Calculated properties

## Y5PtTe4 (#139)
r²SCAN+rVV10 results
nearest neighbours (Y–Pt): 2.67 Å
nearest neighbours (Y–Te): 3.06 Å

## K3Cu2PuCl9 (#12)
r²SCAN+U+rVV10 results
field gradient Vzz (Cu): -4.40 ×10²¹ V/m²
field gradient's asymmetry (Cu): 0.06
quadrupole coupling size (Cu): 23.4 MHz
highest NQR line (Cu): 11.7 MHz

## AgGaSnS4 (#82)
r²SCAN+rVV10 results
formation energy: -0.5 eV per atom

## NaCl-type BaO
GW (G₀W₀@r²SCAN) results
calculated least direct gap: 3.84 eV
quasiparticle weight at valence top: 0.75
quasiparticle weight at conduction bottom: 0.84
calculated band gap with spin-orbit coupling: 3.81 eV
calculated least direct gap with spin-orbit coupling: 3.81 eV
measured: smallest direct gap 3.98 eV (NaCl type, single crystal, 2 K, direct gap at X point), band gap 4.0 eV (rocksalt)

## Cs2NiAs2 (Cmcm)
r²SCAN+rVV10 results
calculated least direct gap: 0.74 eV

## LiTlMoCl6 (#5)
r²SCAN+U+rVV10 results
other spins edge below the valence band top: 0.14 eV
other spins edge above the conduction band bottom: 1.30 eV

## CsCaPdF6 (Imma)
r²SCAN shifted to the HSE06 gap results
onset of direct absorption at 1 per μm: 3.16 eV
calculated onset above band gap: 0.01 eV
onset of direct absorption at 10 per μm: 3.18 eV
direct absorption at 589 nm: 0.00 per μm
efficiency of an ideal solar cell 0.5 μm thick by direct absorption: 3.0 %

## Au4ZnSn (#10)
r²SCAN results
interband ε2 (0.5 eV): 80
interband ε2 (0.75 eV): 64
interband ε2 (1 eV): 51
interband ε2 (1.25 eV): 39
interband ε2 (1.5 eV): 26
interband ε2 (2 eV): 14